Formula; Case; Functional; Remark; d31 [pm/V]; d32 [pm/V]; d15 [pm/V]; d24 [pm/V]
Pca21-phase Hf₀.₅Zr₀.₅O₂ doped with 6.25% Gd and 3.12% Ge (cation-site basis) and containing 1.56% compensating O vacancies (O-site basis); at zero stress, single quasirandom Zr₁₅Hf₁₄Gd₂GeO₆₃ supercell without domain walls, tensor axes: 1 long axis, 3 along P (P = 0 in fluorite); r²SCAN; not checked against measurements; -2.9; -2.4; 0.0; 11.6